According to DFT (r2SCAN), orthorhombic Y-Pd compound YPd4 (Imma) has an electrons per atom (filled shells, Y 4d) of 1.9, a band centre from the Fermi level (filled shells, Y 4d) of -2.69 eV, an electrons per atom (filled shells, Pd 4d) of 9.3 and a band centre from the Fermi level (filled shells, Pd 4d) of -2.50 eV. At the DFT (r2SCAN) level, monoclinic strontium zinc niobium oxide (Sr2ZnNbO6) (P21/c) shows a resistivity times mean free path along worst axis of 36.2 ×10⁻¹⁶ Ω m² and a spin polarisation of current of -100 %. At the r2SCAN+rVV10 level, tetragonal lanthanum iridium sulfide (La3IrS2) (I4/mmm) shows a states at Fermi level with spin-orbit coupling of 0.58 per eV per atom and a cohesive energy with spin-orbit coupling of 6.08 eV/atom. At the r2SCAN+U level, triclinic Mn6O7F5 (P1) shows a mean Bader charge (Mn) of 1.94 e, a mean Bader charge (O) of -1.13 e and a mean Bader charge (F) of -0.75 e. At the DFT (r2SCAN) level, orthorhombic Y-Hf-Cu compound YHfCu10 (Pmmm) shows an interband ε2 (3 eV) of 9.7 and an interband ε2 (5 eV) of 6.3. According to r2SCAN+rVV10, monoclinic MgSb2Se4 (C2/m) has an elastic constant (C44) of 1.8 GPa, an elastic constant (C55) of 6.6 GPa, an elastic constant (C66) of 28.7 GPa, an elastic constant (C15) of 2.0 GPa, an elastic constant (C25) of 2.2 GPa and an elastic constant (C35) of 10.0 GPa. At the DFT (r2SCAN) level, YVFe2 (P4/mmm) shows a log moment slope with log volume of 1.13 and a hydrostatic bulk modulus of 85.6 GPa. At the DFT (r2SCAN) level, NaGdFeH6 (F-43m) shows an electrons per atom (filled shells, H 1s) of 1.2 and a band centre from the valence band top (filled shells, H 1s) of -3.46 eV. At the DFT (r2SCAN) level, monoclinic K3VO2S2 (P21/c) shows a bulk over shear modulus of 1.88, a longitudinal sound speed of 4.07 km/s, a transverse sound speed of 2.27 km/s, a mean sound speed of 2.52 km/s, a Debye temperature of 261 K and a minimum lattice thermal conductivity of 0.58 W/(m K). According to DFT (r2SCAN), 3C-BaRuO3 has an elastic constant (C11) of 314 GPa, an elastic constant (C12) of 101 GPa and an elastic constant (C44) of 93.7 GPa. According to DFT (r2SCAN), hexagonal Ti5P3O (P63/mcm) has an interband ε2 (3 eV) of 11 and an interband ε2 (5 eV) of 11. According to DFT (r2SCAN), tetragonal calcium rhodium tin boride (Ca2Rh5SnB2) (P4/mbm) (remark: metallic, and in good metals electrons carry most of the heat) has a bulk over shear modulus of 2.31, a longitudinal sound speed of 5.55 km/s, a transverse sound speed of 2.91 km/s, a mean sound speed of 3.26 km/s, a Debye temperature of 397 K and a minimum lattice thermal conductivity of 1.1 W/(m K). According to DFT (r2SCAN), tetragonal nickel tin arsenide (Ni5SnAs) (P4/mmm) (remark: metallic, and in good metals electrons carry most of the heat) has a bulk over shear modulus of 3.27, a longitudinal sound speed of 5.28 km/s, a transverse sound speed of 2.46 km/s, a mean sound speed of 2.77 km/s, a Debye temperature of 353 K and a minimum lattice thermal conductivity of 1.0 W/(m K). According to DFT (r2SCAN), trigonal Ra3ZnGe2O8 (P-3m1) has a mean Bader basin volume (Ra) of 26.1 Å³, a mean Bader basin volume (Zn) of 9.2 Å³, a mean Bader basin volume (Ge) of 7.8 Å³ and a mean Bader basin volume (O) of 14.9 Å³. At the DFT (r2SCAN) level, orthorhombic Mg-Pd-Al compound MgPd2Al5 (Immm) shows a nearest neighbours (Pd–Al) of 2.45 Å and a nearest neighbours (Mg–Pd) of 2.82 Å. At the DFT (r2SCAN) level, monoclinic Ca-La-Ir compound Ca2La3Ir2 (C2/m) shows a mean Bader charge (Ca) of 1.18 e, a mean Bader charge (La) of 0.78 e and a mean Bader charge (Ir) of -2.35 e. According to DFT (r2SCAN), orthorhombic nickel platinum germanide (Ni5Pt6Ge) (Immm) has a resistivity times mean free path along worst axis of 12.0 ×10⁻¹⁶ Ω m² and a spin polarisation of current of 61 %. According to DFT (r2SCAN), La2Si2O7 (C2/m) has an electrons per atom (filled shells, La 5d) of 1.1, a band centre from the valence band top (filled shells, La 5d) of -2.49 eV, an electrons per atom (filled shells, La 4f) of 0.2, a band centre from the valence band top (filled shells, La 4f) of -1.45 eV, an electrons per atom (filled shells, Si 3p) of 0.9 and a band centre from the valence band top (filled shells, Si 3p) of -3.62 eV. At the DFT (r2SCAN) level, NaCuH3 (P-1) shows an electron density of states mass of 0.96 m_e, an effective density of conduction states at 300 K of 2.4e+19 per cm³, a distance to the next conduction band of 0.21 eV, a hole mass of 1.1 m_e, a hole density of states mass of 2.2 m_e and an effective density of valence states at 300 K of 8e+19 per cm³. At the hybrid DFT (HSE06) level, orthorhombic Er2PoS2 (Immm) (remark: 4f levels left out) shows a computed least direct gap of 2.45 eV, a computed band gap with spin-orbit coupling of 1.77 eV and a computed least direct gap with spin-orbit coupling of 2.24 eV. According to DFT (r2SCAN), orthorhombic scandium aluminum silicide (ScAlSi) (Pnma) has a mean Bader basin volume (Sc) of 11.6 Å³, a mean Bader basin volume (Al) of 10.4 Å³ and a mean Bader basin volume (Si) of 29.0 Å³. According to DFT (r2SCAN), tetragonal Gd2VO4(PO4) (I-4m2) has a mean Bader charge (Gd) of 2.27 e, a mean Bader charge (V) of 2.28 e, a mean Bader charge (P) of 3.86 e and a mean Bader charge (O) of -1.33 e. According to r2SCAN+U, trigonal CoCrTeO6 (P-31c) has a states at Fermi level with spin-orbit coupling of 0.27 per eV per atom. At the DFT (r2SCAN) level, monoclinic ordered In0.5Al0.5Se (Cm) shows a r2SCAN gap without the coupling of 0.90 eV.